Relaxed structures from a DFT study of interstitial C near the interface of SiO2 on 4H-SiC(1-100)

They can include metastable forms and reference structures, such as a clean host or a free molecule. Learned potentials proposed many of the starting structures, and made any amorphous part.

A periodic cell (C81H4O69Si112), relaxed in r2SCAN:
266
Lattice="12.3112 0 0 0 10.0772 0 -0.1149 0.7693 25.09" pbc="T T T"
Si 7.636 5.179 0.18
Si 4.54 5.293 0.169
C 7.77 7.084 0.195
C 1.502 7.198 0.236
C 4.614 7.207 0.151
H 3.046 10.044 0.163
Si 10.763 5.16 0.343
Si 1.492 5.308 0.31
C 10.753 7.052 0.364
C 6.088 4.592 1.046
Si 6.174 7.787 1.045
Si 6.108 2.707 1.13
Si 3.039 2.798 1.121
C 9.166 4.557 1.122
Si 3.067 7.779 1.125
C 6.178 9.671 1.149
Si -0.004 2.667 1.151
Si 9.197 2.713 1.217
C 0.001 4.553 1.17
C 3.047 4.692 1.181
Si 9.224 7.774 1.188
Si 12.292 7.777 1.175
C 3.054 9.648 1.188
C 9.203 9.669 1.165
C 12.245 9.655 1.181
Si 1.509 0.212 2.03
Si 4.604 0.22 2.011
C 1.539 2.104 2.026
C 4.564 2.118 1.999
Si 7.677 0.206 2.077
Si 10.733 0.203 2.083
C 7.646 2.102 2.059
C 10.754 2.098 2.065
C 6.161 7.133 2.845
Si 6.123 5.234 2.869
Si 9.194 5.228 2.909
Si 12.295 5.218 2.944
Si 3.058 5.268 2.943
C -0.015 7.119 2.934
C 9.219 7.125 2.938
C 3.065 7.156 2.912
Si 1.524 2.725 3.811
Si 4.583 2.728 3.792
Si 7.664 2.722 3.821
Si 10.752 2.721 3.828
C 1.523 4.614 3.838
C 4.598 4.618 3.8
C 7.658 4.61 3.795
C 10.74 4.608 3.813
Si 10.758 7.749 3.826
Si 1.523 7.765 3.815
Si 4.615 7.77 3.773
Si 7.677 7.752 3.801
C 7.68 9.64 3.833
C 10.744 9.638 3.838
C 1.509 9.654 3.809
C 4.606 9.659 3.792
Si 3.058 0.203 4.684
Si 6.136 0.204 4.694
Si 9.214 0.198 4.723
Si 12.286 0.203 4.706
C -0.02 2.101 4.705
C 3.055 2.099 4.693
C 6.125 2.098 4.684
C 9.211 2.096 4.713
Si 1.517 5.245 5.613
Si 4.601 5.245 5.578
Si 7.673 5.242 5.58
Si 10.749 5.242 5.596
C 1.521 7.14 5.598
C 4.61 7.142 5.562
C 7.682 7.134 5.577
C 10.757 7.132 5.598
Si -0.026 2.727 6.481
Si 3.053 2.725 6.466
Si 6.135 2.721 6.453
Si 9.217 2.721 6.49
C -0.029 4.616 6.503
C 3.065 4.615 6.491
C 6.134 4.609 6.46
C 9.217 4.61 6.482
Si -0.023 7.761 6.49
Si 3.068 7.763 6.468
Si 6.148 7.762 6.458
Si 9.22 7.758 6.481
C -0.031 9.649 6.475
C 6.142 9.649 6.464
C 9.222 9.647 6.492
C 3.053 9.652 6.461
C 4.599 2.097 7.322
Si 1.503 10.284 7.345
Si 4.6 10.278 7.334
C 1.506 2.104 7.355
C 7.671 2.093 7.354
C 10.759 2.105 7.396
Si 7.68 10.276 7.359
Si 10.757 10.283 7.387
Si 6.139 5.242 8.229
C 6.163 7.134 8.226
Si -0.032 5.248 8.294
Si 3.071 5.243 8.28
Si 9.224 5.24 8.267
C -0.029 7.139 8.277
C 3.072 7.138 8.254
C 9.227 7.134 8.258
Si 1.496 2.737 9.127
Si 4.609 2.736 9.075
Si 7.669 2.717 9.127
C 7.668 4.602 9.098
Si 4.637 7.746 9.117
Si 1.523 7.764 9.134
Si 7.691 7.754 9.142
C 4.596 9.638 9.098
C 7.688 9.642 9.13
C 1.49 9.655 9.111
Si 10.761 2.729 9.189
C 1.513 4.619 9.169
C 4.627 4.616 9.163
C 10.745 4.62 9.224
Si 10.743 7.763 9.178
C 10.76 9.653 9.169
C 3.064 2.111 9.905
Si 3.04 10.31 9.922
C 6.111 2.076 9.97
C 9.204 2.092 10.024
Si 6.132 10.272 9.973
Si 9.218 10.285 10.039
C -0.002 2.12 10.111
Si -0.019 10.292 10.073
Si 7.664 5.224 10.851
C 1.533 7.139 10.922
C 4.679 7.119 10.891
C 7.707 7.12 10.921
Si 1.539 5.248 10.956
Si 4.671 5.232 10.983
Si 10.746 5.27 11.041
C 10.733 7.16 10.989
Si 3.062 2.673 11.646
Si 3.119 7.86 11.648
C 2.984 9.691 11.636
Si 6.063 2.635 11.745
C 6.161 9.644 11.729
Si 9.216 2.692 11.801
C 3.105 4.595 11.808
C 9.139 4.568 11.794
Si -0.014 7.779 11.806
Si 6.2 7.777 11.814
C 9.216 9.698 11.826
Si -0.005 2.774 11.934
C 6.212 4.527 11.866
Si 9.198 7.818 11.871
C -0.031 9.638 11.877
C 0.003 4.67 11.954
Si 4.541 10.066 12.538
C 4.522 1.94 12.645
C 7.617 2.107 12.643
C 1.604 2.055 12.662
C 10.743 2.1 12.714
Si 1.539 10.24 12.686
Si 7.647 10.32 12.671
Si 10.749 10.304 12.781
O 8.695 4.949 13.164
O -0.037 7.138 13.315
O 6.502 7.454 13.416
C 3.672 7.819 13.366
Si 7.149 4.448 13.536
O 9.056 7.577 13.515
Si 3.214 5.224 13.578
Si 0.193 5.551 13.624
H 10.671 2.483 13.742
O 4.111 6.577 13.804
O 7.315 2.831 13.894
O 2.099 2.496 13.98
H 3.136 8.324 14.124
Si 3.758 2.567 14.187
O 1.72 5.418 14.154
O 7.613 9.705 14.185
Si 7.712 8.074 14.326
O 1.694 9.758 14.253
O 4.066 4.149 14.435
O 10.783 9.859 14.36
O 11.518 5.111 14.822
O 6.627 5.118 14.877
O 4.15 1.87 15.569
Si 1.68 9.036 15.726
O 2.645 7.722 15.899
O 7.639 7.789 15.92
Si 11.12 9.447 15.892
O 0.159 8.551 15.972
Si 11.364 4.707 16.38
Si 6.074 5.116 16.394
O 11.025 3.125 16.453
O 5.016 6.348 16.525
O 9.902 8.697 16.6
O 11.456 0.645 16.805
O 2.226 10.123 16.804
Si 4.19 2.753 16.944
O 5.483 3.698 16.923
Si 3.921 7.468 16.898
O 2.956 3.792 17.102
O 10.114 5.468 17.058
O 4.555 8.978 17.125
O 0.467 4.933 17.178
Si 8.465 8.34 17.241
O 7.391 5.231 17.285
Si 11.669 2.056 17.481
O 0.912 2.415 17.744
Si 3.545 10.119 17.768
Si 1.541 3.906 17.86
O 4.161 1.528 18.015
Si 8.787 5.519 17.997
O 7.735 9.624 17.968
O 3.237 7.032 18.302
O 8.65 7.127 18.335
O 10.997 2.169 18.938
O 8.912 4.358 19.144
O 3.129 9.549 19.228
O 1.828 4.322 19.392
Si 8.015 10.201 19.496
Si 3.323 7.98 19.614
O 9.59 9.777 19.595
O 7.898 1.786 19.776
O 4.822 7.785 20.169
Si 8.568 3.248 20.314
O 11.698 8.147 20.348
Si 11.274 2.162 20.537
O 2.094 7.566 20.548
O 7.019 9.325 20.486
Si 10.672 9.369 20.725
Si 1.206 4.331 20.883
O 0.203 3.07 21.018
O 11.537 10.713 21.022
O 9.902 2.788 21.12
O 0.371 5.719 21.075
Si 0.598 7.326 21.097
Si 6.12 8.075 21.08
O 6.945 6.683 21.238
O 7.787 4.187 21.425
O 2.441 4.143 21.948
O 9.673 8.986 21.929
Si 7.812 5.652 22.156
O 9.252 6.433 22.345
O 5.505 8.344 22.545
O 0.595 7.9 22.596
Si 9.378 7.904 23.059
O 2.938 8.967 23.105
Si 2.752 4.518 23.49
Si 1.407 8.801 23.642
Si 4.475 8.94 23.613
O 4.104 5.43 23.749
O 7.323 5.474 23.707
O 0.777 10.319 23.675
O 4.965 10.508 23.731
O 7.651 0.915 23.846
O 10.502 0.89 23.875
O 1.468 5.436 23.901
O 8.001 8.254 23.891
H 10.709 5.509 24.024
O 10.651 8.148 24.038
Si 6.176 1.131 24.543
Si 11.991 1.054 24.553
Si 9.077 1.222 24.586
O 2.868 3.272 24.566
O 5.965 2.741 24.739
O -0.083 2.673 24.759
O 9.088 2.844 24.804

A periodic cell (C81H4O69Si112, charge -1, net moment 1 μB), relaxed in r2SCAN:
266
Lattice="12.3112 0 0 0 10.0772 0 -0.1149 0.7693 25.09" pbc="T T T"
C 4.626 7.2 0.147
Si 7.647 5.174 0.187
Si 4.549 5.286 0.164
C 7.782 7.078 0.196
C 1.511 7.195 0.229
H 3.058 10.038 0.156
Si 10.775 5.155 0.344
Si 1.501 5.305 0.309
C 10.764 7.047 0.363
C 6.096 4.586 1.044
Si 6.185 7.782 1.047
Si 0.006 2.663 1.149
Si 6.12 2.701 1.124
Si 3.049 2.794 1.112
C 9.178 4.552 1.119
Si 3.078 7.775 1.124
C 6.192 9.665 1.143
Si 9.209 2.708 1.21
C 0.012 4.549 1.169
C 3.057 4.688 1.175
Si 9.236 7.77 1.189
Si 12.302 7.773 1.177
C 3.066 9.643 1.181
C 9.216 9.664 1.155
C 12.255 9.652 1.176
Si 1.521 0.208 2.027
Si 4.617 0.215 2.007
C 1.55 2.1 2.016
C 4.575 2.114 1.988
C 7.659 2.097 2.05
Si 7.693 0.201 2.072
Si 10.742 0.198 2.08
C 10.763 2.093 2.057
C 6.173 7.129 2.844
Si -0.006 5.215 2.946
Si 6.134 5.229 2.871
Si 9.205 5.225 2.91
Si 3.069 5.264 2.943
C -0.003 7.116 2.934
C 9.232 7.12 2.937
C 3.077 7.152 2.91
Si 1.534 2.721 3.806
Si 4.596 2.724 3.787
Si 7.679 2.719 3.815
Si 10.76 2.717 3.823
C 1.534 4.611 3.834
C 4.609 4.614 3.797
C 7.67 4.607 3.791
C 10.749 4.605 3.809
Si 7.69 7.748 3.806
Si 10.769 7.745 3.832
Si 1.536 7.762 3.82
Si 4.628 7.766 3.778
C 7.7 9.635 3.823
C 10.751 9.633 3.831
C 1.52 9.65 3.801
C 4.622 9.655 3.783
Si -0.019 0.199 4.696
Si 3.071 0.2 4.677
Si 6.159 0.201 4.682
Si 9.227 0.193 4.731
C -0.014 2.097 4.689
C 3.068 2.096 4.679
C 6.143 2.095 4.668
C 9.222 2.092 4.711
Si 1.528 5.241 5.616
Si 4.613 5.241 5.583
Si 7.685 5.239 5.584
Si 10.757 5.238 5.597
C 1.534 7.137 5.601
C 4.623 7.139 5.564
C 7.695 7.13 5.582
C 10.768 7.128 5.603
Si 6.156 2.721 6.442
C 6.177 9.643 6.437
C 3.07 9.652 6.447
Si -0.022 2.725 6.469
Si 3.066 2.719 6.46
Si 9.23 2.716 6.497
C -0.025 4.614 6.492
C 3.075 4.611 6.488
C 6.148 4.609 6.457
C 9.226 4.606 6.482
Si -0.009 7.756 6.504
Si 3.082 7.761 6.482
Si 6.161 7.757 6.472
Si 9.232 7.754 6.496
C -0.03 9.642 6.453
C 9.236 9.643 6.503
C 1.502 2.099 7.321
C 4.629 2.097 7.29
Si 1.496 10.279 7.313
Si 4.644 10.276 7.294
C 7.683 2.09 7.355
C 10.773 2.099 7.394
Si 7.692 10.273 7.377
Si 10.777 10.276 7.401
Si 6.15 5.246 8.239
C 6.171 7.132 8.244
Si -0.03 5.249 8.29
Si 3.078 5.241 8.286
Si 9.231 5.235 8.275
C -0.011 7.135 8.293
C 3.087 7.132 8.264
C 9.238 7.132 8.272
Si 4.627 2.761 9.047
C 4.662 9.611 9.024
Si 7.677 2.709 9.137
Si 1.504 2.755 9.097
C 1.503 4.63 9.146
C 7.677 4.598 9.102
C 1.483 9.626 9.053
Si 10.782 2.718 9.198
C 4.642 4.633 9.161
C 10.751 4.611 9.216
Si 4.637 7.738 9.157
Si 1.554 7.75 9.176
Si 7.697 7.757 9.16
Si 10.764 7.761 9.197
C 7.693 9.645 9.157
C 10.796 9.651 9.188
C 3.079 2.124 9.738
Si 3.082 10.321 9.674
C 6.11 2.08 9.971
C 9.219 2.082 10.026
Si 6.118 10.272 10.016
C 0.027 2.112 10.115
Si 0.043 10.284 10.11
Si 9.245 10.275 10.05
Si 7.657 5.224 10.859
C 7.706 7.124 10.94
Si 1.555 5.206 10.956
Si 4.621 5.188 11.018
Si 10.751 5.256 11.035
C 1.582 7.145 10.977
C 4.671 7.128 10.959
C 10.753 7.152 11.005
C 3.04 10.273 11.397
Si 3.047 2.15 11.591
Si 6.059 2.655 11.747
Si 9.229 2.681 11.805
C 3.056 4.493 11.763
C 9.141 4.559 11.785
Si 0.022 7.766 11.835
Si 6.195 7.792 11.835
C 6.149 9.659 11.795
C 9.254 9.681 11.833
C 6.216 4.534 11.874
C -0.018 4.645 11.944
Si 9.207 7.803 11.878
C 0.04 9.626 11.932
Si 0.022 2.746 11.954
Si 3.165 7.625 11.97
C 3.139 9.38 12.533
C 7.624 2.104 12.637
C 4.575 2.009 12.703
C 10.75 2.073 12.725
Si 7.689 10.313 12.673
C 1.583 2.026 12.789
Si 10.784 10.272 12.806
Si 1.522 10.222 12.99
Si 4.763 10.221 12.982
O 8.707 4.933 13.16
O 3.408 6.761 13.343
O -0.03 7.105 13.34
Si 7.162 4.433 13.533
Si 3.003 5.199 13.463
O 6.413 7.483 13.466
O 9.005 7.533 13.512
Si 0.108 5.5 13.63
H 10.686 2.471 13.748
O 7.34 2.821 13.899
O 2.103 2.624 14.008
Si 3.757 2.751 14.151
O 1.571 5.219 14.231
O 7.7 9.7 14.192
Si 7.686 8.071 14.333
O 4.039 4.35 14.399
O 10.792 9.764 14.376
H 5.186 9.934 14.366
O 1.331 9.922 14.579
O 11.368 5.11 14.802
O 6.668 5.111 14.886
O 4.113 2.017 15.539
O 2.71 7.819 15.755
O 7.611 7.79 15.932
Si 1.604 9.012 15.874
Si 11.126 9.389 15.921
O 0.112 8.425 16.168
O 10.965 3.114 16.449
Si 11.275 4.703 16.359
Si 6.039 5.171 16.369
O 5.009 6.434 16.412
O 9.865 8.714 16.633
O 11.466 0.63 16.781
Si 3.938 7.569 16.803
Si 4.13 2.836 16.93
O 5.42 3.787 16.941
O 2.156 10.025 17.029
O 2.902 3.881 17.096
O 10.029 5.454 17.056
O 4.578 9.066 17.097
O 0.373 4.953 17.164
O 7.308 5.294 17.33
Si 8.432 8.345 17.251
Si 11.653 2.046 17.448
O 0.888 2.444 17.7
Si 1.477 3.949 17.828
Si 3.567 10.154 17.826
O 4.107 1.601 17.995
Si 8.723 5.533 18.012
O 7.699 9.629 17.979
O 3.229 7.137 18.208
O 8.622 7.142 18.363
O 10.998 2.151 18.92
O 8.852 4.355 19.148
O 3.319 9.585 19.329
O 1.77 4.349 19.368
Si 7.986 10.192 19.503
Si 3.365 7.979 19.586
O 9.564 9.781 19.605
O 7.865 1.775 19.794
O 4.839 7.648 20.158
Si 8.544 3.238 20.316
O 11.696 8.156 20.332
Si 11.267 2.159 20.517
O 2.093 7.575 20.477
O 6.992 9.301 20.485
Si 10.664 9.368 20.716
Si 1.186 4.342 20.871
O 0.185 3.078 21.013
O 11.528 10.713 21.016
O 9.892 2.782 21.097
O 0.367 5.737 21.08
Si 0.61 7.343 21.067
Si 6.117 8.03 21.069
O 6.976 6.665 21.247
O 7.785 4.164 21.452
O 2.428 4.15 21.933
O 9.677 8.967 21.925
Si 7.828 5.633 22.171
O 9.27 6.412 22.359
O 5.49 8.316 22.525
O 0.621 7.918 22.566
Si 9.39 7.89 23.06
O 2.95 8.97 23.104
Si 2.752 4.519 23.478
Si 1.419 8.803 23.637
Si 4.487 8.929 23.607
O 4.106 5.428 23.739
O 7.331 5.465 23.716
O 0.79 10.321 23.671
O 4.991 10.493 23.717
O 7.667 0.91 23.837
O 10.515 0.885 23.866
O 1.471 5.438 23.896
O 8.01 8.242 23.889
H 10.725 5.505 24.026
O 10.665 8.142 24.035
Si 6.192 1.123 24.539
Si 12.002 1.052 24.551
Si 9.091 1.218 24.581
O 2.872 3.273 24.552
O 5.978 2.733 24.731
O -0.075 2.672 24.753
O 9.1 2.84 24.795

A periodic cell (C81H4O69Si112, charge +1, net moment 1 μB), relaxed in r2SCAN:
266
Lattice="12.3112 0 0 0 10.0772 0 -0.1149 0.7693 25.09" pbc="T T T"
C 4.611 7.211 0.15
Si 7.632 5.184 0.182
Si 4.537 5.297 0.167
C 7.766 7.089 0.196
C 1.498 7.201 0.237
H 3.042 10.049 0.165
Si 10.759 5.164 0.343
Si 1.489 5.311 0.307
C 10.748 7.056 0.366
Si 6.169 7.793 1.043
Si 6.104 2.713 1.129
Si 12.304 2.672 1.15
Si 3.036 2.804 1.119
C 6.083 4.597 1.05
C 9.163 4.562 1.126
Si 3.063 7.784 1.121
Si 9.193 2.719 1.217
C -0.002 4.557 1.171
C 3.044 4.697 1.182
Si 9.22 7.78 1.188
Si 12.289 7.781 1.173
C 3.05 9.652 1.19
C 6.174 9.676 1.15
C 9.2 9.675 1.168
C 12.242 9.66 1.183
Si 1.505 0.217 2.029
Si 4.601 0.226 2.009
C 1.536 2.11 2.028
C 4.561 2.124 2.002
Si 7.673 0.212 2.075
Si 10.73 0.208 2.082
C 7.642 2.108 2.062
C 10.751 2.103 2.066
C 6.156 7.14 2.848
Si 6.119 5.24 2.868
Si 9.19 5.235 2.908
Si 12.291 5.224 2.941
Si 3.054 5.275 2.941
C 9.215 7.132 2.942
C 12.293 7.125 2.937
C 3.061 7.162 2.914
Si 1.52 2.732 3.808
Si 4.579 2.735 3.789
Si 7.66 2.73 3.818
Si 10.749 2.728 3.825
C 1.519 4.621 3.84
C 4.593 4.625 3.804
C 7.653 4.618 3.799
C 10.737 4.615 3.815
Si 1.52 7.772 3.812
Si 4.611 7.777 3.771
Si 7.672 7.759 3.799
Si 10.755 7.756 3.825
C 7.677 9.648 3.837
C 10.742 9.645 3.844
C 1.506 9.66 3.813
C 4.602 9.665 3.796
Si 3.053 0.211 4.681
Si 6.133 0.213 4.69
Si 9.211 0.206 4.72
Si 12.284 0.21 4.706
C 3.051 2.107 4.696
C 6.121 2.106 4.686
C 9.208 2.104 4.714
C 12.288 2.108 4.708
Si 10.745 5.25 5.592
Si 1.512 5.253 5.61
Si 4.596 5.254 5.575
Si 7.668 5.251 5.578
C 1.516 7.147 5.603
C 7.676 7.143 5.583
C 10.753 7.14 5.604
C 4.605 7.151 5.567
Si 6.132 2.732 6.448
Si 3.048 2.735 6.461
Si 9.216 2.731 6.484
Si 12.28 2.735 6.477
C 3.059 4.624 6.496
C 6.128 4.619 6.465
C 9.213 4.62 6.484
C 12.277 4.624 6.505
Si -0.027 7.768 6.491
Si 3.063 7.77 6.466
Si 6.142 7.771 6.457
Si 9.216 7.767 6.48
C 3.049 9.66 6.468
C 6.139 9.658 6.468
C 9.219 9.656 6.498
C 12.28 9.656 6.487
C 4.595 2.107 7.324
Si 1.502 10.293 7.347
Si 4.596 10.29 7.324
C 1.501 2.111 7.358
C 7.669 2.105 7.352
C 10.755 2.114 7.399
Si 7.679 10.29 7.352
Si 10.754 10.293 7.388
Si 6.133 5.253 8.228
C 6.154 7.146 8.236
Si 3.061 5.252 8.277
Si 9.22 5.252 8.261
Si 12.271 5.255 8.289
C -0.034 7.147 8.287
C 3.065 7.147 8.262
C 9.221 7.145 8.265
Si 1.484 2.743 9.12
Si 4.602 2.749 9.066
Si 7.676 2.735 9.114
C 7.664 4.619 9.1
Si 1.516 7.766 9.139
Si 4.627 7.753 9.119
Si 7.686 7.764 9.141
C 4.597 9.649 9.102
C 1.489 9.658 9.133
C 7.692 9.653 9.137
Si 10.757 2.74 9.185
C 1.504 4.627 9.173
C 4.617 4.628 9.172
C 10.737 4.631 9.224
Si 10.737 7.773 9.184
C 10.759 9.663 9.177
C 3.057 2.11 9.904
Si 3.04 10.309 9.912
Si 6.143 10.295 9.939
C 6.113 2.095 9.96
C 9.2 2.106 10.028
Si 9.222 10.3 10.045
C -0.007 2.126 10.116
Si -0.026 10.299 10.082
Si 7.663 5.249 10.846
C 4.663 7.13 10.913
C 7.693 7.147 10.93
C 1.524 7.152 10.935
Si 4.66 5.241 10.987
Si 1.511 5.26 10.952
Si 10.733 5.28 11.035
C 10.721 7.171 11.001
Si 3.023 2.718 11.62
Si 6.101 2.702 11.711
Si 3.101 7.825 11.688
C 3.025 9.67 11.687
C 6.157 9.669 11.744
Si 9.22 2.711 11.801
C 3.075 4.604 11.805
C 9.13 4.585 11.794
Si -0.028 7.779 11.823
Si 6.185 7.786 11.816
C 9.216 9.713 11.837
Si -0.017 2.778 11.933
C 6.213 4.566 11.865
C -0.018 4.672 11.95
Si 9.185 7.833 11.88
C -0.026 9.64 11.889
Si 4.58 10.34 12.284
C 4.529 2.037 12.586
C 7.614 2.134 12.641
C 1.603 2.049 12.653
C 10.739 2.109 12.723
Si 1.541 10.236 12.696
Si 7.664 10.351 12.686
Si 10.753 10.313 12.798
O 8.694 4.962 13.166
O -0.036 7.121 13.326
O 6.427 7.511 13.435
C 3.579 7.631 13.43
Si 7.149 4.469 13.542
O 9.001 7.586 13.516
Si 3.13 5.109 13.597
Si 0.141 5.527 13.634
H 10.67 2.496 13.75
O 7.296 2.849 13.89
O 4.011 6.458 13.883
O 2.108 2.453 13.978
H 3.855 8.479 14.053
Si 3.757 2.52 14.194
O 1.653 5.313 14.183
O 1.775 9.705 14.222
O 7.591 9.73 14.19
Si 7.675 8.096 14.342
O 4.051 4.091 14.44
O 10.792 9.859 14.368
O 11.457 5.09 14.821
O 6.605 5.141 14.867
O 4.192 1.807 15.544
Si 1.719 8.988 15.698
O 2.684 7.68 15.857
O 7.613 7.801 15.926
O 0.186 8.533 15.93
Si 11.135 9.417 15.899
O 11.035 3.08 16.441
Si 11.362 4.666 16.385
Si 6.085 5.09 16.401
O 5.016 6.305 16.55
O 9.909 8.649 16.575
O 11.46 0.598 16.834
O 2.255 10.082 16.773
Si 4.214 2.704 16.931
O 5.502 3.655 16.889
Si 3.923 7.429 16.91
O 2.968 3.728 17.081
O 0.488 4.885 17.142
O 10.133 5.429 17.088
O 4.569 8.934 17.122
Si 8.471 8.327 17.246
O 7.415 5.195 17.265
Si 11.673 2.021 17.49
O 0.92 2.372 17.739
Si 1.553 3.861 17.849
Si 3.559 10.078 17.762
O 4.19 1.482 17.995
Si 8.794 5.494 18.01
O 7.753 9.617 17.964
O 3.21 7.013 18.301
O 8.646 7.105 18.327
O 11 2.165 18.941
O 8.902 4.343 19.161
O 3.127 9.526 19.218
O 1.835 4.296 19.375
Si 8.023 10.188 19.501
Si 3.319 7.959 19.618
O 9.597 9.761 19.591
O 7.903 1.77 19.788
O 4.825 7.762 20.151
Si 8.568 3.232 20.334
O 11.7 8.134 20.349
Si 11.279 2.152 20.542
O 7.021 9.304 20.476
O 2.098 7.556 20.561
Si 10.677 9.357 20.727
Si 1.215 4.318 20.872
O 0.213 3.058 21.014
O 11.543 10.701 21.02
O 9.908 2.775 21.129
O 0.378 5.705 21.06
Si 0.597 7.313 21.101
Si 6.118 8.059 21.074
O 6.941 6.667 21.24
O 7.79 4.172 21.443
O 2.446 4.142 21.943
O 9.672 8.982 21.928
Si 7.81 5.642 22.163
O 9.246 6.431 22.352
O 5.492 8.342 22.531
O 0.59 7.888 22.6
Si 9.373 7.903 23.06
O 2.932 8.968 23.105
Si 2.752 4.518 23.486
Si 1.401 8.8 23.639
Si 4.471 8.941 23.605
O 4.102 5.431 23.75
O 7.317 5.473 23.714
O 0.77 10.316 23.675
O 4.964 10.507 23.729
O 7.648 0.92 23.848
O 10.499 0.893 23.876
O 1.467 5.435 23.9
O 7.994 8.257 23.893
H 10.704 5.511 24.025
O 10.644 8.152 24.042
Si 6.171 1.135 24.541
Si 11.988 1.057 24.551
Si 9.074 1.228 24.586
O 2.866 3.274 24.567
O 5.96 2.745 24.741
O -0.085 2.676 24.76
O 9.084 2.849 24.806
